Relaxed structures from a DFT study of these cases:
- an O vacancy with added 2 H near the interface of orthorhombic Hf0.5Zr0.5O2(100) on amorphous SiO2
- an O vacancy near the interface of orthorhombic Hf0.5Zr0.5O2(100) on amorphous SiO2

They can include metastable forms and reference structures, such as a clean host or a free molecule. Learned potentials proposed many of the starting structures, and made any amorphous part.

A periodic cell (H2Hf25O173Si37Zr25, charge +1, net moment 1 μB), relaxed in r2SCAN:
262
Lattice="11.3069 0 0 0.0483 11.343 0 0 0 25.8547" pbc="T T T"
O 11.187 10.281 0.031
O 6.746 1.064 0.116
O 2.873 6.011 0.152
O 4.943 7.659 0.234
O 9.314 1.873 0.264
O 0.343 6.781 0.301
O 7.265 8.85 0.263
O 4.894 4.127 0.383
O 2.448 10.924 0.376
Zr 9.11 4.116 0.925
Hf 1.092 4.971 0.922
Zr 2.424 1.848 0.953
Hf 3.554 9.293 1.038
Zr 11.287 8.609 1.178
Hf 5.923 2.776 1.325
Zr 4.641 5.839 1.29
Zr 6.829 10.709 1.261
Hf 10.465 0.616 1.433
Hf 8.231 7.401 1.39
O 8.795 10.746 1.739
O 4.256 1.609 1.779
O 10.914 3.693 1.819
O 6.59 6.207 1.849
O 1.855 8.456 1.871
O 7.682 3.332 2.406
O 2.026 3.423 2.437
O 5.312 10.105 2.399
O 0.927 1.104 2.475
O 8.892 5.615 2.578
O 9.905 7.938 2.55
O 6.491 1.036 2.724
O 3.202 5.601 2.664
O 4.151 7.935 2.659
O 11.035 10.243 2.689
O 0.693 6.141 2.935
O 5.28 4.038 2.989
O 7.478 8.678 2.97
O 9.78 1.631 3.109
O 3 10.752 3.057
Zr 4.596 0.53 3.615
Zr 0.255 2.869 3.613
Zr 7.047 5.13 3.636
Zr 2.408 7.345 3.61
Zr 9.255 9.712 3.713
Hf 7.945 1.825 4.008
Hf 3.423 4.093 4.015
Hf 10.295 6.315 4.005
Hf 5.638 8.611 3.954
Hf 1.245 10.903 3.991
O 3.479 2 4.473
O 10.317 4.251 4.513
O 5.807 6.546 4.465
O 1.232 8.811 4.504
O 8.074 11.115 4.523
O 5.046 10.356 5.033
O 0.491 1.308 5.067
O 7.288 3.567 5.051
O 2.74 5.833 5.129
O 9.561 8.108 5.052
O 1.667 3.579 5.237
O 8.452 5.847 5.219
O 6.155 1.313 5.322
O 3.932 8.105 5.272
O 10.697 10.404 5.286
O 4.677 4.272 5.717
O 0.163 6.535 5.728
O 6.946 8.833 5.677
O 9.15 2.024 5.772
O 2.439 11.102 5.754
Zr 2.286 1.827 6.296
Zr 9.097 4.1 6.289
Zr 4.556 6.367 6.276
Zr 0.06 8.653 6.272
Zr 6.834 10.907 6.284
Hf 10.359 0.65 6.628
Hf 5.851 2.893 6.649
Hf 8.108 7.448 6.579
Hf 3.625 9.698 6.617
Hf 1.353 5.159 6.659
O 6.407 6.264 7.119
O 1.911 8.551 7.13
O 4.112 1.769 7.21
O 10.942 3.985 7.168
O 8.668 10.856 7.177
O 9.867 7.989 7.644
O 0.812 1.164 7.685
O 7.609 3.458 7.717
O 3.137 5.674 7.712
O 5.369 10.263 7.658
O 8.762 5.718 7.843
O 4.252 8.009 7.892
O 11.035 10.248 7.861
O 6.509 1.175 7.965
O 1.982 3.414 7.951
O 7.486 8.588 8.339
O 5.234 3.962 8.431
O 0.736 6.295 8.364
O 3.019 10.83 8.421
O 9.754 1.77 8.452
Zr 6.918 5.261 8.912
Zr 2.476 7.482 8.889
Zr 9.196 9.773 8.893
Zr 4.717 0.657 8.96
Zr 0.153 2.913 8.959
Hf 10.178 6.468 9.17
Hf 1.179 10.902 9.216
Hf 7.896 1.962 9.329
Hf 3.425 4.081 9.328
Hf 5.678 8.719 9.298
O 5.645 6.626 9.715
O 1.19 8.83 9.669
O 10.293 4.403 9.794
O 8.245 11.308 9.977
O 3.491 1.953 10.075
O 9.585 8.19 10.24
O 5.149 10.484 10.244
O 0.55 1.288 10.304
O 2.712 5.857 10.258
O 7.272 3.745 10.402
O 8.388 6.017 10.41
O 10.662 10.441 10.4
O 6.158 1.491 10.601
O 1.638 3.585 10.602
O 3.861 8.239 10.626
O 11.292 6.599 11.039
O 6.991 8.957 10.962
O 4.627 4.325 11.071
O 9.083 2.245 11.153
O 2.179 10.873 11.212
Zr 0.102 8.732 11.449
Zr 9.024 4.318 11.49
Zr 4.419 6.427 11.495
Zr 2.177 1.614 11.593
Hf 9.915 0.488 11.695
Hf 1.207 5.246 11.717
Zr 6.708 10.975 11.658
Hf 8.202 7.59 11.857
Hf 5.92 3.054 12.07
O 6.365 6.384 12.176
O 10.928 3.967 12.287
O 1.752 8.264 12.348
Hf 3.288 9.527 12.402
O 8.435 11.09 12.598
O 2.808 5.85 12.856
O 9.847 8.303 12.872
O 11.293 1.653 13.039
O 8.802 5.824 13.023
O 10.977 10.465 13.016
O 3.412 0.858 13.057
O 6.047 1.248 13.09
O 5.17 10.336 13.098
O 7.461 3.819 13.228
O 4.568 7.674 13.275
O 1.892 3.147 13.356
O 4.528 3.342 13.522
Si 6.086 7.218 13.614
O 7.266 8.273 13.571
H 0.228 0.949 13.669
Si 0.219 3.441 13.73
Si 4.809 0.449 13.803
O 0.731 5.233 13.976
Si 10.28 9.38 14.029
Si 7.82 5.154 14.167
O 2.704 9.718 14.31
Si 3.212 3.378 14.404
Si 2.188 5.904 14.401
O 6.482 5.993 14.64
H 10.408 3.488 14.686
O 0.212 8.741 14.829
O 9.143 9.677 15.134
O 3.011 4.774 15.195
O 2.239 7.253 15.237
Si 1.773 8.817 15.257
O 4.865 0.59 15.429
O 2.975 2.244 15.527
O 8.692 4.991 15.518
O 0.496 0.236 15.98
Si 0.078 1.798 16.095
Si 4.234 1.746 16.411
O 9.773 1.781 16.369
O 9.478 7.381 16.43
O 5.205 3.053 16.558
Si 9.157 8.973 16.613
Si 9.44 5.794 16.731
O 1.693 9.409 16.789
O 10.88 5.065 16.966
O 0.789 2.762 17.184
Si 0.518 10.456 17.193
O 7.649 2.975 17.327
O 7.729 9.161 17.389
O 10.383 9.714 17.396
Si 8.95 2.141 17.733
Si 6.192 3.48 17.776
O 3.783 1.331 17.913
Si 11.245 3.874 18.028
O 6.232 5.059 18.16
O 8.754 5.554 18.16
O 0.697 0.046 18.504
O 8.503 0.812 18.52
O 9.951 3.072 18.609
Si 7.094 8.917 18.887
Si 7.426 5.79 19.026
O 5.709 2.639 19.072
O 7.351 7.372 19.247
O 5.495 9.057 19.221
O 0.8 4.39 19.257
Si 4.36 1.795 19.38
O 1.416 6.913 19.693
Si 8.565 0.05 19.948
O 7.845 9.977 19.853
O 0.676 9.375 19.982
Si 0.365 10.942 20.02
O 4.756 0.471 20.183
O 3.403 2.644 20.392
Si 1.258 5.448 20.36
O 10.132 11.15 20.365
O 7.56 5.096 20.47
O 3.156 8.756 20.513
Si 1.624 8.248 20.585
Si 4.764 8.788 20.664
O 2.697 5.07 20.951
O 1.146 0.42 21.115
O 7.949 0.994 21.089
O 5.163 4.363 21.187
Si 3.659 3.891 21.436
O 5.264 7.415 21.367
O 0.231 5.535 21.617
Si 6.652 4.625 21.72
Si 4.768 0.13 21.77
O 5.181 9.91 21.762
O 1.052 7.971 22.082
O 7.29 3.27 22.292
O 3.351 0.376 22.45
Si 7.305 1.669 22.383
Si 1.777 0.639 22.573
O 5.824 1.056 22.564
Si 0.463 6.628 22.802
O 6.538 5.749 22.882
Si 5.505 6.998 22.917
O 3.474 3.654 23.037
O 1.477 2.13 23.135
O 8.165 1.37 23.736
O 4.113 6.671 23.658
O 10.41 6.757 23.66
O 1.246 10.929 23.674
O 1.63 6.217 23.83
O 6.208 8.198 23.768
Si 2.572 2.854 24.13
Si 2.836 6.943 24.65
O 3.352 1.741 24.989
O 2.667 8.474 25.147
Si 7.952 1.89 25.235
Si 10.194 6.444 25.252
Si 5.889 8.678 25.257
Si 1.143 11.108 25.26
O 1.895 3.592 25.468
O 10.69 4.794 25.505
O 7.456 3.394 25.597
O 5.21 10.106 25.622
O 0.602 1.236 25.787
O 8.645 5.901 25.809
O 9.685 7.99 25.842

A periodic cell (H2Hf25O173Si37Zr25, charge +1, net moment 1 μB), relaxed in r2SCAN:
262
Lattice="11.3069 0 0 0.0483 11.343 0 0 0 25.8547" pbc="T T T"
O 2.815 5.979 0.042
O 11.168 10.262 0.038
O 6.746 1.073 0.122
O 4.685 7.786 0.237
O 9.313 1.883 0.259
O 0.335 6.761 0.258
O 7.152 8.818 0.264
O 2.439 10.848 0.333
O 4.885 4.186 0.373
Zr 9.092 4.122 0.931
Zr 2.423 1.851 0.977
Hf 1.056 4.958 0.957
Zr 4.605 5.918 1.241
Zr 11.311 8.581 1.171
Hf 5.908 2.819 1.316
Zr 6.861 10.735 1.27
Hf 10.474 0.62 1.43
Hf 8.219 7.419 1.371
Hf 3.643 9.542 1.368
O 1.943 8.447 1.733
O 8.809 10.743 1.706
O 4.268 1.612 1.781
O 10.899 3.7 1.832
O 6.544 6.264 1.81
O 2.014 3.438 2.443
O 7.676 3.355 2.396
O 0.951 1.104 2.466
O 9.909 7.953 2.532
O 5.371 10.151 2.479
O 3.176 5.625 2.585
O 8.861 5.651 2.569
O 6.511 1.074 2.717
O 11.053 10.248 2.677
O 4.169 7.983 2.76
O 0.682 6.189 2.889
O 5.282 4.059 2.98
O 7.501 8.693 2.97
O 3.04 10.759 3.014
O 9.79 1.636 3.092
Zr 0.257 2.888 3.633
Zr 7.042 5.158 3.636
Zr 2.405 7.351 3.625
Zr 4.679 0.606 3.683
Zr 9.274 9.727 3.718
Hf 7.97 1.861 4.011
Hf 3.435 4.128 3.996
Hf 10.287 6.346 4.008
Hf 5.693 8.625 4.028
Hf 1.248 10.933 4.001
O 3.498 2.042 4.439
O 10.334 4.288 4.493
O 5.846 6.573 4.472
O 1.266 8.841 4.454
O 8.092 11.143 4.506
O 0.504 1.328 5.032
O 7.301 3.607 5.038
O 9.581 8.139 5.05
O 2.768 5.86 5.075
O 5.069 10.396 5.054
O 1.684 3.607 5.228
O 8.48 5.879 5.225
O 6.167 1.352 5.3
O 3.977 8.127 5.324
O 10.743 10.426 5.269
O 9.171 2.062 5.744
O 4.688 4.302 5.694
O 0.21 6.583 5.681
O 6.985 8.871 5.697
O 2.488 11.136 5.704
Zr 2.312 1.861 6.3
Zr 9.107 4.134 6.304
Zr 4.582 6.388 6.311
Zr 0.082 8.682 6.285
Zr 6.86 10.957 6.318
Hf 10.372 0.681 6.624
Hf 8.136 7.479 6.615
Hf 3.667 9.741 6.639
Hf 5.865 2.939 6.662
Hf 1.369 5.193 6.657
O 10.951 4.039 7.148
O 6.44 6.296 7.118
O 1.931 8.617 7.12
O 4.136 1.814 7.181
O 8.696 10.881 7.156
O 0.833 1.195 7.596
O 9.908 8.016 7.645
O 7.63 3.498 7.711
O 3.133 5.741 7.659
O 5.421 10.291 7.669
O 1.989 3.467 7.946
O 8.789 5.753 7.864
O 4.281 8.053 7.914
O 11.05 10.288 7.853
O 6.518 1.235 7.955
O 0.75 6.337 8.335
O 7.529 8.613 8.35
O 9.766 1.812 8.405
O 5.251 4.029 8.405
O 3.063 10.879 8.392
Zr 6.96 5.285 8.934
Zr 2.501 7.517 8.882
Zr 9.218 9.826 8.925
Zr 4.73 0.72 9.01
Zr 0.173 2.944 8.951
Hf 10.214 6.512 9.195
Hf 1.226 10.915 9.192
Hf 5.718 8.785 9.318
Hf 7.931 1.972 9.351
Hf 3.465 4.016 9.369
O 5.722 6.684 9.71
O 1.21 8.85 9.666
O 10.35 4.443 9.833
O 8.182 11.308 9.903
O 3.53 2.036 10.003
O 0.642 1.315 10.106
O 2.765 5.882 10.224
O 9.614 8.241 10.267
O 5.165 10.534 10.262
O 7.311 3.769 10.403
O 8.441 6.04 10.441
O 10.696 10.504 10.407
O 6.196 1.531 10.634
O 3.891 8.274 10.6
O 1.633 3.629 10.661
O 0.052 6.659 10.995
O 7.021 8.993 10.992
O 9.179 2.275 11.113
O 4.683 4.384 11.055
O 2.176 10.866 11.21
Zr 9.062 4.327 11.508
Zr 4.503 6.484 11.456
Zr 0.135 8.791 11.477
Zr 1.978 1.634 11.743
Hf 1.318 5.356 11.662
Zr 6.758 11.021 11.708
Hf 10.088 0.55 11.776
Hf 8.249 7.617 11.885
Hf 5.904 3.082 12.097
O 6.417 6.434 12.188
O 1.799 8.251 12.356
Hf 3.292 9.577 12.38
O 10.941 4.215 12.479
O 0.278 1.508 12.629
O 8.472 11.223 12.597
O 2.946 5.889 12.825
O 9.922 8.194 12.928
O 10.975 10.346 13.03
O 3.399 1.013 13.081
O 6.038 1.306 13.135
O 8.793 5.829 13.064
O 5.137 10.416 13.099
O 7.446 3.831 13.231
O 4.617 7.74 13.253
O 1.809 3.438 13.53
O 4.511 3.448 13.538
Si 6.122 7.274 13.622
O 7.307 8.325 13.591
Si 4.766 0.526 13.81
Si 0.331 4.147 13.932
O 0.845 5.73 14.029
Si 10.361 9.275 14.091
Si 7.794 5.155 14.181
O 2.68 9.886 14.278
Si 2.428 6.149 14.377
Si 3.221 3.529 14.459
H 0.08 1.839 14.621
O 6.483 6.037 14.65
O 0.317 8.663 14.885
H 10.787 3.804 15.029
O 3.094 4.956 15.226
O 2.571 7.46 15.238
O 9.236 9.586 15.213
Si 1.871 8.93 15.277
O 4.8 0.653 15.443
O 8.636 4.907 15.544
O 2.955 2.393 15.567
Si 11.152 1.541 16.007
O 0.299 0.007 16.117
O 9.561 1.645 16.36
Si 4.187 1.81 16.425
O 9.434 7.268 16.43
O 5.179 3.098 16.6
Si 9.184 8.858 16.674
Si 9.386 5.696 16.768
O 1.778 9.387 16.851
O 0.617 2.591 17.006
O 10.825 4.971 16.99
Si 0.509 10.287 17.317
O 7.597 2.981 17.421
O 7.75 9.091 17.437
O 10.422 9.461 17.55
Si 8.853 2.058 17.755
Si 6.144 3.505 17.833
O 3.734 1.372 17.925
Si 11.208 3.7 17.951
O 6.189 5.084 18.215
O 8.723 5.492 18.212
O 8.386 0.74 18.55
O 9.925 2.94 18.604
O 0.776 11.188 18.634
Si 7.076 8.867 18.916
O 5.646 2.672 19.129
O 0.841 4.222 19.14
Si 7.407 5.762 19.083
O 5.46 8.986 19.183
O 7.366 7.342 19.332
Si 4.311 1.8 19.395
O 1.283 6.818 19.637
O 7.749 9.944 19.919
Si 8.487 0.009 19.984
Si 0.296 10.839 20.135
O 4.726 0.465 20.178
Si 1.153 5.321 20.257
O 0.568 9.27 20.287
O 3.359 2.622 20.434
O 3.1 8.604 20.419
O 10.053 11.088 20.383
O 7.521 5.036 20.515
Si 1.583 8.088 20.607
Si 4.701 8.72 20.606
O 2.562 5.015 20.968
O 7.908 0.996 21.109
O 1.038 0.424 21.171
O 5.068 4.44 21.209
O 5.252 7.385 21.343
Si 3.588 3.886 21.454
O 0.049 5.382 21.465
Si 6.573 4.609 21.748
O 5.039 9.852 21.718
Si 4.706 0.086 21.754
O 1.191 7.649 22.13
O 7.12 3.224 22.337
O 3.297 0.378 22.435
Si 7.236 1.627 22.407
Si 1.727 0.634 22.595
O 5.796 0.925 22.597
Si 0.392 6.348 22.728
O 6.518 5.756 22.903
Si 5.452 6.974 22.892
O 3.45 3.621 23.058
O 1.433 2.116 23.182
O 4.028 6.528 23.523
O 10.396 6.65 23.627
O 8.14 1.371 23.74
O 1.53 5.715 23.702
O 1.227 10.895 23.683
O 6.006 8.204 23.807
Si 2.547 2.83 24.157
Si 2.69 6.6 24.412
O 2.243 8.173 24.725
O 3.341 1.719 25.006
Si 7.948 1.899 25.237
Si 10.177 6.424 25.238
Si 5.737 8.723 25.299
Si 1.121 11.084 25.266
O 1.892 3.557 25.521
O 10.668 4.773 25.521
O 7.443 3.401 25.595
O 5.152 10.182 25.719
O 0.606 1.215 25.795
O 8.628 5.9 25.802
O 9.682 7.985 25.815

A periodic cell (H2Hf25O173Si37Zr25, charge +2), relaxed in r2SCAN:
262
Lattice="11.3069 0 0 0.0483 11.343 0 0 0 25.8547" pbc="T T T"
O 2.86 6.058 0.041
O 9.694 8.006 0.005
O 11.207 10.282 0.082
O 6.721 1.112 0.179
O 0.383 6.827 0.233
O 4.969 7.7 0.225
O 9.305 1.912 0.3
O 7.285 8.877 0.264
O 4.853 4.134 0.396
O 2.472 10.975 0.384
Zr 2.425 1.878 0.933
Zr 9.124 4.155 0.933
Hf 1.114 5.035 0.929
Hf 3.579 9.338 1.036
Zr 4.618 5.882 1.23
Zr 11.294 8.597 1.205
Zr 6.829 10.727 1.266
Hf 10.463 0.623 1.441
Hf 5.902 2.808 1.356
Hf 8.22 7.409 1.381
O 4.245 1.62 1.789
O 10.93 3.74 1.827
O 6.578 6.199 1.835
O 8.792 10.765 1.757
O 1.885 8.478 1.85
O 7.681 3.344 2.427
O 5.313 10.11 2.396
O 0.931 1.104 2.475
O 2.026 3.414 2.454
O 3.147 5.6 2.573
O 8.887 5.628 2.578
O 9.886 7.946 2.559
O 6.481 1.044 2.75
O 4.172 7.923 2.652
O 11.031 10.247 2.708
O 0.675 6.204 2.902
O 5.272 4.052 3.009
O 7.474 8.681 2.976
O 9.788 1.65 3.114
O 3.009 10.744 3.059
Zr 4.593 0.533 3.618
Zr 0.257 2.869 3.602
Zr 7.046 5.134 3.626
Zr 2.421 7.36 3.589
Zr 9.253 9.715 3.715
Hf 7.946 1.835 4.006
Hf 3.416 4.102 3.978
Hf 10.291 6.327 4.003
Hf 5.644 8.611 3.952
Hf 1.252 10.906 3.985
O 3.491 2.011 4.479
O 10.333 4.267 4.518
O 5.814 6.549 4.469
O 1.243 8.81 4.5
O 8.085 11.122 4.534
O 5.063 10.354 5.04
O 0.503 1.303 5.062
O 7.293 3.572 5.056
O 2.755 5.83 5.077
O 9.57 8.109 5.065
O 1.669 3.579 5.231
O 8.456 5.851 5.222
O 6.161 1.312 5.331
O 3.937 8.102 5.272
O 10.708 10.398 5.288
O 4.676 4.267 5.715
O 0.179 6.539 5.719
O 6.959 8.827 5.689
O 2.465 11.099 5.748
O 9.164 2.027 5.769
Zr 2.307 1.824 6.277
Zr 9.108 4.098 6.275
Zr 4.576 6.352 6.257
Zr 0.073 8.648 6.262
Zr 6.848 10.908 6.282
Hf 10.369 0.643 6.608
Hf 5.859 2.892 6.636
Hf 1.36 5.151 6.63
Hf 8.12 7.444 6.58
Hf 3.649 9.691 6.613
O 6.428 6.252 7.123
O 1.924 8.554 7.136
O 4.122 1.776 7.231
O 10.945 3.986 7.179
O 8.683 10.844 7.179
O 0.826 1.149 7.659
O 7.626 3.447 7.714
O 3.135 5.669 7.663
O 9.885 7.979 7.661
O 5.397 10.244 7.677
O 1.988 3.406 7.933
O 8.793 5.7 7.857
O 4.273 7.994 7.898
O 11.049 10.235 7.859
O 6.513 1.169 7.963
O 9.765 1.763 8.441
O 5.264 3.974 8.421
O 0.746 6.289 8.357
O 7.511 8.565 8.359
O 3.045 10.817 8.41
Zr 0.172 2.889 8.929
Zr 6.956 5.239 8.897
Zr 2.488 7.451 8.852
Zr 9.212 9.765 8.891
Zr 4.728 0.632 8.968
Hf 10.197 6.475 9.176
Hf 1.201 10.891 9.18
Hf 7.912 1.924 9.309
Hf 3.462 4 9.292
Hf 5.707 8.701 9.296
O 5.681 6.611 9.716
O 1.24 8.818 9.697
O 10.41 4.417 9.878
O 8.214 11.265 9.936
O 3.51 1.946 10.039
O 0.566 1.26 10.244
O 2.746 5.793 10.208
O 9.605 8.19 10.291
O 5.122 10.438 10.29
O 7.314 3.708 10.392
O 8.433 5.99 10.421
O 10.693 10.43 10.401
O 6.181 1.45 10.605
O 1.637 3.522 10.59
O 3.86 8.178 10.628
O 0.057 6.629 11.026
O 7.004 8.914 10.995
O 9.153 2.215 11.14
O 4.655 4.285 11.059
O 2.232 10.876 11.179
Zr 9.056 4.276 11.489
Zr 4.487 6.361 11.461
Zr 0.149 8.735 11.456
Zr 2.146 1.601 11.615
Hf 1.239 5.213 11.589
Hf 10.037 0.493 11.707
Zr 6.769 10.949 11.659
Hf 8.253 7.555 11.875
Hf 5.947 3 12.052
O 6.428 6.345 12.165
Hf 3.384 9.526 12.23
O 10.935 4.017 12.464
O 1.776 8.357 12.455
O 8.52 11.045 12.565
O 2.784 5.857 12.765
O 0.265 1.434 12.864
O 3.467 0.956 13.021
O 8.821 5.775 13.024
O 9.969 8.155 12.99
O 10.999 10.368 13.014
O 6.097 1.212 13.113
O 5.179 10.331 13.066
O 7.5 3.751 13.187
O 4.61 7.587 13.27
O 1.937 3.295 13.378
O 4.613 3.369 13.53
H 0.451 0.864 13.625
Si 6.131 7.158 13.611
O 7.309 8.222 13.596
Si 4.818 0.438 13.789
Si 0.388 3.788 13.871
Si 10.268 9.354 14.027
Si 7.832 5.071 14.138
O 0.765 5.399 14.136
O 2.891 9.834 14.243
Si 2.312 5.951 14.336
Si 3.296 3.418 14.399
O 6.518 5.925 14.633
H 11.044 3.098 14.963
O 3.143 4.852 15.147
O 2.37 7.309 15.133
O 0.314 9.057 15.065
Si 2.081 8.868 15.17
O 9.16 9.641 15.159
O 4.81 0.567 15.419
O 2.96 2.296 15.504
O 8.715 4.824 15.469
O 0.508 0.091 16.207
O 9.355 7.277 16.275
Si 4.188 1.733 16.395
O 5.196 3.013 16.515
Si 9.04 8.84 16.591
Si 0.406 9.873 16.614
Si 9.383 5.699 16.673
O 9.747 1.434 16.801
O 1.905 9.285 16.762
O 10.848 5.044 16.927
Si 11.305 1.243 17.236
O 0.699 2.702 17.224
O 7.613 2.931 17.366
O 7.65 9.108 17.372
O 10.379 9.431 17.396
Si 6.141 3.462 17.75
O 3.708 1.354 17.9
Si 8.843 2.119 17.969
Si 11.2 3.889 18.029
O 6.176 5.049 18.078
O 8.692 5.549 18.103
O 0.203 0.612 18.696
O 9.888 3.156 18.676
O 8.322 0.921 18.889
Si 6.957 8.861 18.867
Si 7.357 5.751 18.974
O 5.623 2.678 19.059
O 0.771 4.488 19.206
O 7.242 7.324 19.197
O 5.364 9.023 19.188
Si 4.275 1.841 19.374
O 1.328 7.044 19.588
O 0.904 9.664 19.659
O 7.679 9.894 19.855
Si 0.196 11.061 20.036
Si 8.483 11.252 20.138
O 4.696 0.533 20.19
Si 1.222 5.579 20.286
O 3.302 2.71 20.353
O 7.495 5.035 20.401
O 9.985 10.805 20.448
Si 1.531 8.406 20.451
O 3.103 8.716 20.607
Si 4.705 8.796 20.683
O 2.672 5.188 20.853
O 0.878 0.495 21.219
O 5.095 4.38 21.189
O 7.869 0.71 21.384
Si 3.566 3.97 21.39
O 5.3 7.454 21.362
O 0.209 5.68 21.548
Si 6.605 4.593 21.681
O 5.118 9.954 21.747
Si 4.665 0.166 21.773
O 0.733 8.209 21.863
O 7.231 3.209 22.204
O 3.206 0.386 22.361
Si 7.185 1.63 22.481
Si 1.652 0.67 22.607
O 5.665 1.103 22.633
Si 0.377 6.832 22.693
O 6.555 5.734 22.834
Si 5.549 7.009 22.902
O 3.325 3.74 22.985
O 1.386 2.155 23.186
O 1.641 6.539 23.638
O 10.373 6.816 23.634
O 4.159 6.705 23.65
O 1.206 10.928 23.71
O 8.074 1.413 23.817
O 6.262 8.203 23.762
Si 2.511 2.904 24.118
Si 2.852 7.05 24.581
O 3.332 1.8 24.955
O 2.739 8.568 25.128
Si 10.2 6.48 25.229
Si 5.918 8.709 25.239
Si 7.925 1.939 25.306
Si 1.144 11.118 25.292
O 1.868 3.633 25.479
O 10.698 4.841 25.511
O 7.435 3.444 25.648
O 5.248 10.142 25.607
O 0.591 1.248 25.801
O 8.646 5.927 25.795
